Simulation summary

r2SCAN run on hole-induced peroxide defect (self-trapped holes, net charge +2) in amorphous In-Ga-Zn oxide of atomic ratio In:Ga:Zn = 4:2:3 (remark: a learned potential made the glass; not checked against measurements, and a related check on crystals missed) finished: standard deviation over sites at the top of the valence band of the transition level (+2/0) = 0.18 eV, standard deviation over sites at the top of the valence band of the transition level above valence band (+2/0) = 0.19 eV
DD-PBE0 run on self-trapped-hole peroxide center with net charge +2 in amorphous In-Ga mixed oxide ([In]:[Ga] = 3:1) (remark: a learned potential made the glass; not checked against measurements, and a related check on crystals missed) finished: standard deviation over sites at the top of the valence band of the transition level (+2/0) = 0.12 eV, standard deviation over sites at the top of the valence band of the transition level above valence band (+2/0) = 0.10 eV
DD-PBE0 run on self-trapped holes (a peroxide at charge +2) in amorphous Ga2O3 (remark: a learned potential made the glass; not checked against measurements, and a related check on crystals missed) finished: standard deviation over sites at the top of the valence band of the transition level (+2/0) = 0.22 eV, standard deviation over sites at the top of the valence band of the transition level above valence band (+2/0) = 0.14 eV
HSE06 run on self-trapped holes (a peroxide at charge +2) in amorphous InGaZnO4 (cooled at 270 K/ps) (remark: a learned potential made the glass; not checked against measurements, and a related check on crystals missed) finished: standard deviation over sites at the top of the valence band of the transition level (+2/0) = 0.09 eV, standard deviation over sites at the top of the valence band of the transition level above valence band (+2/0) = 0.15 eV
r2SCAN run on hole-induced peroxide defect (self-trapped holes, net charge +2) in amorphous In-Ga-Zn oxide of atomic ratio In:Ga:Zn = 1:1:2 (remark: a learned potential made the glass; not checked against measurements, and a related check on crystals missed) finished: standard deviation over sites at the top of the valence band of the transition level (+2/0) = 0.09 eV, standard deviation over sites at the top of the valence band of the transition level above valence band (+2/0) = 0.09 eV
HISS run on self-trapped-hole peroxide center with net charge +2 in amorphous In-Zn mixed oxide ([In]:[Zn] = 2:1) (remark: a learned potential made the glass; not checked against measurements, and a related check on crystals missed) finished: standard deviation over sites at the top of the valence band of the transition level (+2/0) = 0.12 eV, standard deviation over sites at the top of the valence band of the transition level above valence band (+2/0) = 0.11 eV
r2SCAN run on self-trapped holes (a peroxide at charge +2) in amorphous In-Ga-Zn oxide (In:Ga:Zn = 10:1:1) (remark: a learned potential made the glass; not checked against measurements, and a related check on crystals missed) finished: standard deviation over sites at the top of the valence band of the transition level (+2/0) = 0.14 eV, standard deviation over sites at the top of the valence band of the transition level above valence band (+2/0) = 0.12 eV
r2SCAN run on self-trapped holes (a peroxide at charge +2) in amorphous In-Ga-Zn oxide (In:Ga:Zn = 3:1:2) (remark: a learned potential made the glass; not checked against measurements, and a related check on crystals missed) finished: standard deviation over sites at the top of the valence band of the transition level (+2/0) = 0.16 eV, standard deviation over sites at the top of the valence band of the transition level above valence band (+2/0) = 0.11 eV